Calculated properties

formula	space group	method	result
SrCaAu2P2	P-3m1	DFT-PBEsol	Hill-averaged shear modulus GH 42.66 GPa; E_Hill 107.8 GPa; C11 179.7 GPa; C12 74.68 GPa; C13 33.94 GPa; C33 92.45 GPa
InGaS2Se	Cm	DFT-PBEsol	Hill-averaged shear modulus GH 15.07 GPa; E_Hill 38.48 GPa; Poisson's ratio (Voigt–Reuss–Hill average) 0.276; polycrystalline P-wave velocity 3.300 km/s; polycrystalline shear wave velocity 1.835 km/s
copper indium gallium oxide Cu₂InGaO₄	C2/m	PET-OMAD-S (machine-learned potential)	Hill-averaged shear modulus GH 43.61 GPa; E_Hill 118.8 GPa; Poisson's ratio (Voigt–Reuss–Hill average) 0.362; polycrystalline P-wave velocity 5.633 km/s; polycrystalline shear wave velocity 2.620 km/s; Debye temperature from elastic constants 380.8 K
LaCuHfS4	Imma	PET-OMAD-S (machine-learned potential)	Hill-averaged shear modulus GH 24.66 GPa; E_Hill 65.53 GPa; Poisson's ratio (Voigt–Reuss–Hill average) 0.329; polycrystalline P-wave velocity 4.199 km/s; polycrystalline shear wave velocity 2.120 km/s; Debye temperature from elastic constants 252.5 K